According to r2SCAN, the Y₂Be₂GeO₇(100) surface (P4̄2₁m) (terminated by O over Y) has an outward relaxation of surface O atoms relative to the slab center of 0.12 Å.
At the r2SCAN+rVV10 with HSE06 band edges level, a Li(Sr) center in rock-salt SrS (Fm3̄m) (at the defect's most favorable μ limit) shows a formation energy with the Fermi level at midgap of 0.57 eV.
According to r2SCAN+rVV10, the SbSe₂(010) surface (C2/m) (terminated by SbSe₂ over SbSe₂, from the bulk band edges) has a CBM depth below vacuum of 4.31 eV.
At the r2SCAN level, the C15 LaMg₂(111) surface (terminated by 3 Mg over La) shows a vacuum work function of 3.78 eV.
At the PBE0 level, C(O)-Mg(Si) in quartz (SiO₂) (P3₂21) (remark: C_O–Mg_Si(-3) may not be converged) shows a pair binding energy for (C(O)-Mg(Si))[3-] formed from C(O)[1-] + Mg(Si)[2-] (positive means attraction) of -1.93 eV.
At the r2SCAN level, the (001) surface of TbNiGe3 (Cmmm) (ending in TbGe over NiGe2) shows a vacuum work function of 3.69 eV.
At the r2SCAN level, the TbNi₂B₂C(001) surface (I4/mmm) (terminated by TbC over B) shows a vacuum work function of 2.86 eV.
According to r2SCAN with HSE06 band edges, a V(Mg) center in SrMgP₃O₂N₅ (P2₁/c) (remark: further charges may be stable) has a transition level ε(2-/1-) measured from the VBM of 1.55 eV and a transition level ε(2-/1-) measured down from the CBM of 4.06 eV.
At the r2SCAN level, Lu(Hf)-Sr(Hf) in monoclinic HfO₂ (P2₁/c) (remark: the host may rearrange around Lu_Hf–Sr_Hf(+2); the host may rearrange around Lu_Hf–Sr_Hf(0)) shows a transition level ε(0/2+) measured from the VBM of -0.40 eV.
At the r2SCAN level, the chalcopyrite CuAlS₂(101) surface (terminated by Cu over S and Cu, from the bulk band edges) shows an ionization energy of 5.42 eV.
At the DD-RSH-CAM level, a Fe(In) center in zinc-blende InP (F4̄3m) shows a 0–0 transition energy for electron capture starting from charge state 0 of 0.92 eV, a relaxation energy for electron capture in charge state 0 of 0.35 eV, a mean energy of the phonons coupled to electron capture by a center of charge 0 of 24 meV, a lower bound on the Huang–Rhys factor S for electron capture in charge state 0 of 14.6, a classical activation energy for non-radiative electron capture by a centre of charge 0 of 0.23 eV and a PL peak position for radiative electron capture by the 0 charge state of 0.57 eV.
At the r2SCAN with HSE06 band edges level, a V(Si) center in CdSiAsP (I2₁2₁2₁) (remark: further charges may be stable) shows a transition level ε(1+/2+) measured from the VBM of 0.47 eV, a transition level ε(1+/2+) measured down from the CBM of 1.38 eV, a transition level ε(0/1+) measured from the VBM of 0.47 eV, a transition level ε(0/1+) measured down from the CBM of 1.38 eV, a transition level ε(3-/0) measured from the VBM of 1.40 eV and a transition level ε(3-/0) measured down from the CBM of 0.45 eV.